* titanium tantalum aluminum carbide TiTa5Al2C4 (P3m1), Nb(Ti), 1 in every 4 substituted: DFT-r2SCAN substitution energy 0.5 eV
* Zn-Sn-Bi compound ZnSn2Bi (R3m), (11-20) facet, 8.7 Å thick film: sX-LDA (remark: doubtful: it includes the strain energy of another functional's geometry) surface energy 0.4 J/m²
* Ni-Pd-Pt-Sn compound Ni3PdPt4Sn4 (Cm): DFT (LDA) (remark: doubtful: it includes the strain energy of another functional's geometry) energy of mixing from PdPtSn and NiPtSn in the P21/m structure 46.83 meV/atom
* Mg-Y-Sc-Zn compound MgYSc2Zn4 (R-3m), (10-10) facet, 5.4 Å thick film: DFT-PBEsol density of states within about 0.2 eV of the Fermi level 0.870 states/eV per atom
* cesium rubidium copper antimonide Cs4RbCuSb2 (R-3m): PET-OMAD-S (machine-learned potential) volume 42 Å³ per atom
* lanthanum tin oxide La4Sn2O (I4/mmm), (1 0 0) facet, 4.8 Å thick film: DFT-HSE06 work function 2.8 eV
* thallium chloride TlCl (Fm-3m), (0 0 1) facet, 15.8 Å thick film: DFT-r2SCAN ionization energy 5.5 eV
* zinc tantalum oxide Zn3Ta2O8 (C2/c), Bi(Zn) (site 1 of 2), 1 in every 6 substituted: MGGAC net spin moment of the cell 0.998 μB, largest spin moment on one atom 0.372 μB
* SeTe7Zn8 (P3m1), Al(Zn) (site 5 of 8), 1 in every 24 substituted: DFT (LDA) (remark: doubtful: the k-mesh, or the interpolation on it, may be too coarse) calculated widest gap near the Fermi level 0.437 eV
* Ba-Pd-Al compound BaPd2Al (Pmmn): DFT-r2SCAN formation energy -0.8 eV per atom
* tantalum niobium aluminum boride TaNb2AlB8 (P6/mmm): AM05 density of states within about 0.4 eV of the Fermi level 0.249 states/eV per atom
* uranium copper arsenide UCu2As2 (P-3m1), P(As), 1 in every 18 substituted: OFR2 density of states within about 0.4 eV of the Fermi level 0.604 states/eV per atom, spin polarisation near the Fermi level 85.06 %, net spin moment of the cell 18.01 μB, largest spin moment on one atom 2.015 μB
* Y-Ni-Cu-Zn compound YNiCuZn (R3m): PET-OMat-S (machine-learned potential) formation energy -0.3 eV per atom
* C3Cu2S3 (P-1), Pb(S) (site 1 of 3), 1 in every 12 substituted: N12 density of states within about 0.4 eV of the Fermi level 0.202 states/eV per atom
* C3Hf2NTa2 (Pmmm), V(Ta)×, relative to the pure elements, supercell of 32 atoms: DFT-HSE06 (remark: doubtful: it includes the strain energy of another functional's geometry) formation energy 4.2 eV
* Se4Ta2Te2W (P3m1), P(Te) (site 1 of 2), 1 in every 8 substituted: DFT (LDA) (remark: doubtful: it includes the strain energy of another functional's geometry) substitution energy 0.1 eV
* HfCuGe2 (P4/nmm), (100) surface, 3.8 Å film: vdW-DF-cx work function 4.4 eV
* copper indium iron selenide Cu2InFeSe4 (I-42m), (1 0 0) facet, 11.3 Å thick film: DFT-PBEsol density of states within about 0.2 eV of the Fermi level 0.497 states/eV per atom, spin polarisation near the Fermi level -24.99 %, largest spin moment on one atom 3.119 μB
* BiCCaLa2 (P4/mmm): BEEF-vdW density of states within about 0.4 eV of the Fermi level 0.555 states/eV per atom
* vanadium cobalt germanide VCoGe (Pnma): r²SCAN+rVV10 density of states within about 0.4 eV of the Fermi level 0.764 states/eV per atom
* As5Ga4In2P (Cm), V(As)× (site 5 of 5), supercell size: 36 atoms: r²SCAN+D3(BJ)-ATM (remark: doubtful) net spin moment of the cell 0.453 μB, largest spin moment on one atom 0.047 μB
* CsRbTlBi (Imm2), (010) surface, 15.7 Å film: GAM work function 2.3 eV
* AtHfN (Pmmn), freestanding sheet, number of layers: 2: sX-LDA electron affinity 4.3 eV
* Pb4CdSTe4 (R-3m): DFT-HSE06 formation energy -0.5 eV per atom